crystal & symmetry & case & functional & result & measured \\
\hline
MoReS4 & C2/m & sheet, 2 layers & HSE06+D3(BJ) & work function 6.12 eV & - \\
Ti₄GeN₂ & Cmcm & Sn replacing Ti (14-fold site), site fraction 1/24 & r2SCAN & substitution energy 4.19 eV & - \\
PbS & P6₃/mmc & (11-20) surface, 8.1 Å thick film & r2SCAN & ionization energy 4.65 eV & PbS (Fm-3m): ionisation energy 5 eV (photoemission threshold) \\
Gd4PdGa12 & Im-3m & Si substituting for Ga (9-fold site), 1 in 24 & BEEF-vdW & density of states within about 0.4 eV of the Fermi level 0.424 states/eV per atom; largest spin moment on one atom 6.745 μB & - \\